Within r²SCAN, Mg2Au3 in I4/mmm, no. 139 is found to have a ΔE_f of -0.53 eV atom⁻¹.

Within r²SCAN, In16Sn12Bi in Cm, no. 8 is found to have a ΔE_f of 0.08 eV atom⁻¹.

LaCo2Al in P6_3/mmc, no. 194 was studied in r²SCAN, where its ΔE_f equals -0.22 eV atom⁻¹.

Within r²SCAN, Y4AuTeS2 in P2/m, no. 10 is found to have a ΔE_f of -1.71 eV atom⁻¹.

Within r²SCAN, YPt9In2 in P4/mmm, no. 123 is found to have a ΔE_f of -0.64 eV atom⁻¹.

Sc2Ni6B in Fm-3m, no. 225 was studied in r²SCAN, where its ΔE_f equals -0.49 eV atom⁻¹.

Within r²SCAN, Ti3Al2 in R-3m, no. 166 is found to have a ΔE_f of -0.35 eV atom⁻¹.

PdAu5In2 in Pbam was studied in r²SCAN, where its ΔE_f equals -0.21 eV atom⁻¹.

Within r²SCAN+U, Mn2FeReO6 in P2_1/c, no. 14 is found to have a ΔE_f of -1.83 eV atom⁻¹.

CsPb(CO3)2 in C2/c, no. 15 was studied in r²SCAN, where its ΔE_f equals -1.49 eV atom⁻¹.

Rb3BiO3 in P2_13, no. 198 was studied in r²SCAN, where its ΔE_f equals -1.47 eV atom⁻¹.

Mg2SnBi in Cmcm was studied in r²SCAN+rVV10, where its ΔE_f equals -0.11 eV atom⁻¹.

CsTlGa2Cl8 in R-3 was studied in r²SCAN+rVV10, where its ΔE_f equals -1.62 eV atom⁻¹.

MnPt2Cu3 in Fddd was studied in r²SCAN, where its ΔE_f equals -0.29 eV atom⁻¹.

CaZnAl in Imm2, no. 44 was studied in r²SCAN, where its ΔE_f equals -0.34 eV atom⁻¹.

Within r²SCAN+rVV10, K2Cd3SnP4 in Cm is found to have a ΔE_f of -0.37 eV atom⁻¹.

Within r²SCAN, Ba5Mg in Cmmm, no. 65 is found to have a ΔE_f of 0.02 eV atom⁻¹.

Within r²SCAN, Ir2B3 in C2/m, no. 12 is found to have a ΔE_f of -0.11 eV atom⁻¹.

Within r²SCAN, Ba2InV3O11 in P21/c is found to have a ΔE_f of -2.76 eV atom⁻¹.

Pd2Au8In in C2/m, no. 12 was studied in r²SCAN, where its ΔE_f equals -0.12 eV atom⁻¹.

Within r²SCAN, AgAu2Zn in P4/mmm, no. 123 is found to have a ΔE_f of -0.16 eV atom⁻¹.

Mg2ZrSn in P4/mmm, no. 123 was studied in r²SCAN, where its ΔE_f equals -0.31 eV atom⁻¹.

Within r²SCAN, NaAmGeO4 in Pnma, no. 62 is found to have a ΔE_f of -2.43 eV atom⁻¹.

Ti2RhPt5 in Pbam, no. 55 was studied in r²SCAN, where its ΔE_f equals -0.92 eV atom⁻¹.